the cesium strontium plutonium chloride CsSrPuCl6 (#163) was studied in HSE, where its calculated least direct gap equals 3.74 eV.